DFT results

Calculations on orthorhombic K4Au4SeS7 (Imm2) with PBEsol+D3 (remark: doubtful: it includes the strain energy of another functional's geometry) yield a ΔE_mix vs. P4/mbm KAuSe2 and P4/mbm KAuS2 of 1.686 meV per atom.